Calculated properties

Ta<sub>3</sub>Ru<sub>4</sub>Al (P4/mmm, #123), Ge<sub>Al</sub> center, 1 out of 4 by PBEsol -> substitution energy E<sub>sub</sub> 1.1 eV
TaSn<sub>2</sub>S<sub>3</sub>Se<sub>3</sub> (P3m1, #156) by r2SCAN+D3(BJ) -> a-axis length 3.641 Å, c-axis lattice parameter 18.25 Å
Cd3Zn2S4Te (Imm2), neutral Te-on-Zn antisite (next to 4 S), 30-atom cell by HSE06 -> theoretical width of the largest electronic gap close to E<sub>F</sub> 1.539 eV, theoretical energy gap between occupied and unoccupied states 1.539 eV
Pd<sub>2</sub>TeSe<sub>2</sub>S (P2<sub>1</sub>, #4) by PBEsol -> lowest zone-centre optic mode frequency (negative when imaginary) 35.31 cm-1